clean (100) surface of TiN, Al atom (bonded to C and 2 Cl, and to N of the surface) of intact adsorbed AlMeCl2, coverage 0.86 × 10¹⁴ cm⁻²
functional: RPBE ΔSCF on r2SCAN+rVV10 geometries
remark: its lab check passed, but had no case like this; its calibration, in a metal, may not carry over
core-level Al 2p3/2 binding energy (from the Fermi level, calibrated to one measured line): 74.59 eV

amorphous InGaZnO4 with 6.9 OH per nm², C atom (in C6H14O2Ti; bonded to 3 H and C; one of 4 alike) of the adsorbed product of the step O-H* + O-Ti(OiPr)3* → (O)2Ti(OiPr)2* + iPrOH (earlier: Ti(OiPr)4 binds at O-H and loses OiPr as iPrOH), coverage 0.86 per nm²
functional: PBEsol ΔSCF on r2SCAN+rVV10 geometries
remark: not checked against measurements; one small patch, and a learned potential made the glass; the surface is metastable, as it has a lower form; the product may have lower forms
core-level C 1s binding-energy shift (relative to C bonded to 3 H and C in gaseous Ti(OiPr)4): -0.49 eV